First-principles data

| formula | case | method | remark | shortest bond from adsorbate Rh to surface Si [Å] | shortest bond from adsorbate Rh to surface Rh [Å] | shortest bond from adsorbate C to surface Si [Å] | shortest bond from adsorbate C to surface Rh [Å] | longest Rh-C bond length within the adsorbate [Å] | longest C-C bond length within the adsorbate [Å] |
|---|---|---|---|---|---|---|---|---|---|
| Rh(CH2CHCH2)(CO)2 adsorbed on Si-terminated MnP-type RhSi(011) (axes b < a < c) precovered with 7.6 Cl per nm² | 1.58 nm² cell | rev-vdW-DF2 | the layer rearranges into a higher form than its reference, and a lower one may exist | 2.36 | 2.74 | 1.92 | 2.07 | 2.36 | 1.49 |